DFT results

When a (10-10) film of Hf2AlB6 (about 9 Å thick ({11-20} on the underlying hexagonal axes)) is calculated with HSE06, the density of states within about 0.2 eV of the Fermi level is 0.290 states/eV per atom.
We ran HSE06 on potassium at the strontium position (KSr) in Sr₂Pd₃GaGe₄ [C222] (1 in every 6 substituted) (remark: doubtful: it includes the strain energy of another functional's geometry) and found that its substitution energy is 2.03 eV.
When IrAl₆Si₂ [P31m] is calculated with HSE06, the density of states within about 0.4 eV of the Fermi level is 0.179 states/eV per atom.
When a (0001)-oriented surface of Rh₂Cu₂Zn₃ [R3̄m] (film thickness 18.1 Å) is calculated with r2SCAN+SOC, the work function is 4.60 eV.